Simulation summary

When BC<sub>2</sub>N (Pmm2) is calculated with SCAN (remark: doubtful: it includes the strain energy of another functional's geometry), the enthalpy of formation is -0.2 eV per atom.